DFT results

[LDA + Landauer transport] (21-31) twin boundary in hcp ruthenium containing manganese impurities, substituting for Ru, 1.07 solute atoms per nm² (remark: the same calculation in r2SCAN missed its lab check on pure metals' clean boundaries; what a magnetic solute adds depends strongly on the functional; may not be converged): additional specific resistance due to the solute = 0.014 fΩ m², specific resistance = 0.774 fΩ m², mean electron reflection probability = 54.0 %, Landauer conductance per unit cross-sectional area = 0.6980 ×10¹⁵ S/m²
[LDA + Landauer transport] symmetric Σ5 [001] tilt grain boundary on the (210) plane of CsCl-type RuAl containing Ru in place of Al, 2.51 solute atoms per nm² (remark: the same calculation in r2SCAN missed its lab check on pure metals' clean boundaries; the functionals differ on the solute's moment; may not be converged; its magnetic state is unsure): additional specific resistance due to the solute = 0.14 fΩ m², specific resistance = 1.83 fΩ m², mean electron reflection probability = 71.0 %, Landauer conductance per unit cross-sectional area = 0.3888 ×10¹⁵ S/m²
[PBEsol + Landauer transport] Ta at the Σ7 (321) symmetric tilt boundary with a [-111] tilt axis in fcc rhodium, substituting for Rh, 1.23 solute atoms per nm² (remark: the same calculation in r2SCAN missed its lab check on pure metals' clean boundaries; may not be converged): additional specific resistance due to the solute = 0.030 fΩ m², specific resistance = 0.537 fΩ m², mean electron reflection probability = 55.2 %, Landauer conductance per unit cross-sectional area = 1.028 ×10¹⁵ S/m²
[PBEsol + Landauer transport] F at the Σ9 (114)[1-10] symmetric tilt grain boundary in fcc Cu, substituting for Cu, 3.69 solute atoms per nm² (remark: the same calculation in r2SCAN missed its lab check on pure metals' clean boundaries; a lower structure may exist; the solute changed the boundary's structure; may not be converged): additional specific resistance due to the solute = 0.271 fΩ m², specific resistance = 0.389 fΩ m², mean electron reflection probability = 30.6 %, Landauer conductance per unit cross-sectional area = 0.7876 ×10¹⁵ S/m²
[PBEsol + SOC + Landauer transport] bcc W Σ7(321)[-111] symmetric tilt GB with Si solute, substituting for W, 1.06 solute atoms per nm² (remark: the same calculation in r2SCAN missed its lab check on pure metals' clean boundaries; may not be converged): additional specific resistance due to the solute = 0.16 fΩ m², specific resistance = 1.45 fΩ m², mean electron reflection probability = 52.9 %, Landauer conductance per unit cross-sectional area = 0.3659 ×10¹⁵ S/m²
[r²SCAN + Landauer transport] Ta at the grain boundary of a Σ3 (112)[1-10] symmetric tilt bicrystal of fcc Ir, substituting for Ir, 5.52 solute atoms per nm² (remark: this method missed its lab check on pure metals' clean boundaries; the solute hardly binds there; the solute's site lies off the boundary plane; may not be converged): additional specific resistance due to the solute = 0.334 fΩ m², specific resistance = 0.909 fΩ m², mean electron reflection probability = 64.5 %, Landauer conductance per unit cross-sectional area = 0.7096 ×10¹⁵ S/m²
[r²SCAN + Landauer transport] Cu at the Σ3 (112)[1-10] symmetric tilt grain boundary in fcc Al, substituting for Al, 1.28 solute atoms per nm² (remark: this method missed its lab check on pure metals' clean boundaries; the solute changed the boundary's structure; may not be converged): additional specific resistance due to the solute = -0.028 fΩ m², specific resistance = 0.311 fΩ m², mean electron reflection probability = 30.6 %, Landauer conductance per unit cross-sectional area = 0.9836 ×10¹⁵ S/m²
[PBEsol + Landauer transport] Ni replacing Cu at the (211) twin in θ-phase CuAl2, 2.71 solute atoms per nm² (remark: the same calculation in r2SCAN missed its lab check on pure metals' clean boundaries; may include another fault beside the boundary; may not be converged): additional specific resistance due to the solute = 0.025 fΩ m², specific resistance = 0.891 fΩ m², mean electron reflection probability = 46.8 %, Landauer conductance per unit cross-sectional area = 0.5252 ×10¹⁵ S/m²
[r²SCAN + Landauer transport] bcc Mo Σ7(321)[-111] symmetric tilt GB with Sn solute, substituting for Mo, 2.69 solute atoms per nm² (remark: this method missed its lab check on pure metals' clean boundaries; may not be converged): additional specific resistance due to the solute = 0.173 fΩ m², specific resistance = 0.940 fΩ m², mean electron reflection probability = 52.8 %, Landauer conductance per unit cross-sectional area = 0.5620 ×10¹⁵ S/m²